First-principles data

| Formula | Symmetry | Functional | Result |
|---|---|---|---|
| WCoRu₂ | P4/mmm | r²SCAN | average QTAIM atomic volume of W 13.3 Å3; average QTAIM atomic volume of Co 10.8 Å3; average QTAIM atomic volume of Ru 14.5 Å3 |
| Rb₂Tl₂CdF₆ | C2/m | r²SCAN | average QTAIM atomic volume of Rb 25.3 Å3; average QTAIM atomic volume of Tl 31.0 Å3; average QTAIM atomic volume of Cd 14.6 Å3; average QTAIM atomic volume of F 16.5 Å3 |
| V₄As₂N | Pbam | r²SCAN | average QTAIM atomic volume of V 10.3 Å3; average QTAIM atomic volume of As 19.6 Å3; average QTAIM atomic volume of N 10.4 Å3 |
| Pd₇Ge₂Bi | I4/mmm | r²SCAN | average QTAIM atomic volume of Pd 17.4 Å3; average QTAIM atomic volume of Ge 12.8 Å3; average QTAIM atomic volume of Bi 19.5 Å3 |
| ZnPaMo₂O₈ | I4̄ | r²SCAN+U | average QTAIM atomic volume of Zn 8.8 Å3; average QTAIM atomic volume of Pa 14.6 Å3; average QTAIM atomic volume of Mo 10.5 Å3; average QTAIM atomic volume of O 11.4 Å3 |
| Cu3Si | Pmm2 | r²SCAN | average QTAIM atomic volume of Cu 11.2 Å3; average QTAIM atomic volume of Si 13.1 Å3 |
| Y₄CoCr₃O₁₂ | P1̄ | r²SCAN+U | average QTAIM atomic volume of Y 11.8 Å3; average QTAIM atomic volume of Co 7.3 Å3; average QTAIM atomic volume of Cr 7.4 Å3; average QTAIM atomic volume of O 11.6 Å3 |
| K₂NaRhCl₆ | P3̄m1 | r²SCAN+rVV10 | average QTAIM atomic volume of K 21.7 Å3; average QTAIM atomic volume of Na 8.6 Å3; average QTAIM atomic volume of Rh 13.1 Å3; average QTAIM atomic volume of Cl 30.7 Å3 |
| Na₂Li₂B₂O₅ | Cmcm | r²SCAN | average QTAIM atomic volume of Na 8.2 Å3; average QTAIM atomic volume of Li 3.0 Å3; average QTAIM atomic volume of B 1.6 Å3; average QTAIM atomic volume of O 16.7 Å3 |
| MgBeSi₂As₄ | I4̄ | r²SCAN | average QTAIM atomic volume of Mg 6.7 Å3; average QTAIM atomic volume of Be 2.9 Å3; average QTAIM atomic volume of Si 13.8 Å3; average QTAIM atomic volume of As 33.0 Å3 |
| YNi₂As₂ | I4/mmm | r²SCAN | average QTAIM atomic volume of Y 15.2 Å3; average QTAIM atomic volume of Ni 12.8 Å3; average QTAIM atomic volume of As 19.3 Å3 |
| K₂Sb₂Se₅ | P1̄ | r²SCAN+rVV10 | average QTAIM atomic volume of K 23.3 Å3; average QTAIM atomic volume of Sb 28.3 Å3; average QTAIM atomic volume of Se 35.4 Å3 |
| Mn₅SiC | Cmcm | r²SCAN | average QTAIM atomic volume of Mn 10.9 Å3; average QTAIM atomic volume of Si 14.5 Å3; average QTAIM atomic volume of C 9.4 Å3 |
| CaPt₄Ga₂ | P4₂/mnm | r²SCAN | average QTAIM atomic volume of Ca 13.2 Å3; average QTAIM atomic volume of Pt 20.5 Å3; average QTAIM atomic volume of Ga 12.6 Å3 |
| Y₂ZrGe₂ | P4/mbm | r²SCAN | average QTAIM atomic volume of Y 16.9 Å3; average QTAIM atomic volume of Zr 24.2 Å3; average QTAIM atomic volume of Ge 28.5 Å3 |
| Sr₆Ag₂In | Immm | r²SCAN | average QTAIM atomic volume of Sr 28.0 Å3; average QTAIM atomic volume of Ag 46.9 Å3; average QTAIM atomic volume of In 70.3 Å3 |
| Rb₂K₃PuO₆ | C2/m | r²SCAN+U | average QTAIM atomic volume of Rb 25.3 Å3; average QTAIM atomic volume of K 21.1 Å3; average QTAIM atomic volume of Pu 13.3 Å3; average QTAIM atomic volume of O 17.1 Å3 |
| Mg₁₆GaAl₁₂ | I4̄3m | r²SCAN | average QTAIM atomic volume of Mg 8.4 Å3; average QTAIM atomic volume of Ga 22.4 Å3; average QTAIM atomic volume of Al 34.6 Å3 |
| Ba₃CeVS₆ | R3̄c | r²SCAN+rVV10 | average QTAIM atomic volume of Ba 26.1 Å3; average QTAIM atomic volume of Ce 19.9 Å3; average QTAIM atomic volume of V 10.7 Å3; average QTAIM atomic volume of S 29.2 Å3 |
| KTlMo₂O₈ | P3̄m1 | r²SCAN | average QTAIM atomic volume of K 20.0 Å3; average QTAIM atomic volume of Tl 15.3 Å3; average QTAIM atomic volume of Mo 11.4 Å3; average QTAIM atomic volume of O 18.9 Å3 |
| Sr₂ZnIn₈ | P4/mmm | r²SCAN | average QTAIM atomic volume of Sr 19.3 Å3; average QTAIM atomic volume of Zn 18.6 Å3; average QTAIM atomic volume of In 29.9 Å3 |
| PdCuAg2 | F-43m | r²SCAN | average QTAIM atomic volume of Pd 17.0 Å3; average QTAIM atomic volume of Cu 12.6 Å3; average QTAIM atomic volume of Ag 15.8 Å3 |
| francisite-type BiCu₃O₂(SeO₃)₂Br | - | r²SCAN+U+rVV10 | average QTAIM atomic volume of Bi 17.5 Å3; average QTAIM atomic volume of Cu 10.4 Å3; average QTAIM atomic volume of Se 16.0 Å3; average QTAIM atomic volume of Br 35.1 Å3; average QTAIM atomic volume of O 13.1 Å3 |
| Ni₄Ir₃ | I4/mmm | r²SCAN | average QTAIM atomic volume of Ni 10.5 Å3; average QTAIM atomic volume of Ir 14.8 Å3 |
| RbAgPu₂Te₄ | Cmcm | r²SCAN+rVV10 | average QTAIM atomic volume of Rb 28.2 Å3; average QTAIM atomic volume of Ag 22.7 Å3; average QTAIM atomic volume of Pu 23.5 Å3; average QTAIM atomic volume of Te 44.0 Å3 |
| CsLiHfS3 | Cmcm | r²SCAN | average QTAIM atomic volume of Cs 35.6 Å3; average QTAIM atomic volume of Li 3.1 Å3; average QTAIM atomic volume of Hf 12.6 Å3; average QTAIM atomic volume of S 31.4 Å3 |
| Li₂SnVBr₆ | R3 | r²SCAN+U+rVV10 | average QTAIM atomic volume of Li 3.9 Å3; average QTAIM atomic volume of Sn 23.3 Å3; average QTAIM atomic volume of V 12.6 Å3; average QTAIM atomic volume of Br 35.8 Å3 |
| MgNiRuSi | F4̄3m | r²SCAN | average QTAIM atomic volume of Mg 4.5 Å3; average QTAIM atomic volume of Ni 13.4 Å3; average QTAIM atomic volume of Ru 19.0 Å3; average QTAIM atomic volume of Si 12.8 Å3 |
| K₃Ca₂UTe₆ | C2/m | r²SCAN+rVV10 | average QTAIM atomic volume of K 22.5 Å3; average QTAIM atomic volume of Ca 14.9 Å3; average QTAIM atomic volume of U 22.0 Å3; average QTAIM atomic volume of Te 51.6 Å3 |
| LaMg₂InSn | Cmcm | r²SCAN | average QTAIM atomic volume of La 26.3 Å3; average QTAIM atomic volume of Mg 11.5 Å3; average QTAIM atomic volume of In 38.6 Å3; average QTAIM atomic volume of Sn 43.8 Å3 |
| cadmium sulfide | I4/m | r²SCAN+rVV10 | average QTAIM atomic volume of Cd 21.5 Å3; average QTAIM atomic volume of S 31.7 Å3 |
| Y₂VRu₃ | Cmmm | r²SCAN | average QTAIM atomic volume of Y 13.8 Å3; average QTAIM atomic volume of V 10.7 Å3; average QTAIM atomic volume of Ru 22.1 Å3 |